DFT results

When cubic zirconium selenide (ZrSe2) (space group Fm-3m) is calculated with DFT (LDA) (remark: doubtful: it includes the strain energy of another functional's geometry), the relative energy E_rel (reference: P42/nmc structure) is 57.85 meV per atom. When rutile-type ZrO2 is calculated with RPBE (remark: doubtful: it includes the strain energy of another functional's geometry), the relative energy E_rel (reference: P42/nmc structure) is -26.69 meV per atom. When baddeleyite TiO2 is calculated with revPBE (remark: doubtful: it includes the strain energy of another functional's geometry), the relative energy E_rel (reference: P42/nmc structure) is -71.25 meV per atom. We ran DFT-PBE on cubic NaBH4 (space group F-43m) and found that its relative energy E_rel (reference: P42/nmc structure) is 13.52 meV per atom. We ran DFT (LDA) on tetragonal zirconium sulfide (ZrS2) (space group I41/amd) and found that its relative energy E_rel (reference: P42/nmc structure) is -65.30 meV per atom.